Calculated properties

LAK on r2SCAN geometries gives BP (space group F-43m) doped with Ge to 2.7×10²¹ cm⁻³ (6.25% substitution of P) (regularly spaced neutral dopants, constrained to the pristine r2SCAN cell, no SO coupling) (remark: not checked against measurements) a band velocity renormalization v/v_undoped at the Fermi surface (corrected for Brillouin-zone folding) of 0.97, an unfolded spectral weight at the Fermi wave vector k_F of 74 %, a relative Ge weight in the band's Fermi-surface states of 12 % and a Fermi-surface band character from the original atom on the dopant site, before substitution of 3.6 %.